{"compound": "gaseous CoS2⁻", "system": "quintet, anion of: cobalt disulfide", "method": "PBE0-D3(BJ)//ωB97X-D3(BJ)", "remark": "the triplet is spin-contaminated, so the true gap may differ much; a ground state's spin is unsure", "triplet energy relative to the quintet (without ZPE) [eV]": 0.22}
{"compound": "the reaction HCO* → CO* + H* on Ru/Si-terminated CsCl-type RuSi(110)", "method": "rev-vdW-DF2", "remark": "the saddle is mainly another motion than the bond's breaking", "d(C–H) at the transition state for the bond being cleaved [Å]": 1.15, "transition-state imaginary-mode wavenumber with immobile slab atoms, sign dropped [cm^-1]": 301, "net QTAIM charge on the adsorbate in the transition state [e]": -0.19, "zero-point energy correction to the forward activation energy [eV]": -0.07}
{"compound": "polar orthorhombic (Pca21) Hf0.5Zr0.5O2 with Ca on 3.12% of the cation sites and compensating vacancies on 1.56% of the O sites", "system": "coherent with the (111) plane of the polar phase at -3% biaxial strain, in its own most stable orientation, one SQS supercell (Zr16Hf15CaO63)", "method": "r²SCAN", "remark": "not checked against measurements", "relative energy (polar Pca2_1 film = 0) [meV per formula unit]": -0.4}
{"compound": "the reaction cyclo[CCCCHCH(O)CH]* + O* → cyclo[CCCCCH(O)CH]* + OH* on Mo(110)", "method": "optB88-vdW//rev-vdW-DF2", "remark": "not checked against measurements", "ΔrE for separately adsorbed species [eV]": 0.99}
{"compound": "polar orthorhombic (Pca21) ZrO2 with In on 6.25% of the cation sites and compensating vacancies on 1.56% of the O sites", "system": "(001) film at 0% biaxial strain, one quasi-random Zr30In2O63 cell", "method": "r²SCAN", "remark": "not checked against measurements", "lattice parameter a [Å]": 5.285, "b-axis lattice parameter [Å]": 5.080, "c-axis length [Å]": 5.114}
{"compound": "water attack on cluster-modeled SiGe (SiH3-GeH3) with Si-Ge bond rupture in aqueous solution", "system": "direct reaction in pure water with 3 more waters included explicitly, no intermediate adduct", "method": "LC-ωPBE-D3(BJ)/SMD//B3LYP-D4", "remark": "this method missed its lab check", "free energy of the pre-reaction complex with respect to the isolated reactants at 25 °C [kJ/mol]": 20.5, "Gibbs energy of the first transition state relative to the separated reactants (Si-O forms, Si-Ge breaks and 2 H transfers, 25 °C) [kJ/mol]": 117.9, "G_rel of the intermediate after bond scission and attachment of a new group to the center (25 °C, reference: separated reactants) [kJ/mol]": 111.6, "Gibbs energy ΔG of the post-reactive complex relative to the reactants at infinite separation (25 °C) [kJ/mol]": -36.2}
{"compound": "trimolybdenum silicide (Mo3Si)", "space_group": "Pm-3n, #223", "system": "H hopping between interstitial positions, highest-energy TS for 3D migration, H coordination: 1 Si + 2 Mo", "method": "r²SCAN", "net Bader charge of hydrogen [e]": -0.61, "Bader atomic volume of hydrogen [Å3]": 3.8}
{"compound": "4H-SiC", "space_group": "P63mc", "system": "B on C's site next to B on C's site, in its lowest form at each charge", "method": "DD-r2SCAN", "remark": "not checked against measurements", "(0/+) level relative to the valence band maximum [eV]": 0.26, "pressure coefficient of the (+1/0) transition level relative to the valence band maximum [meV/GPa]": 0, "rate of change with pressure of EC − ET for the (+1/0) level [meV/GPa]": 3}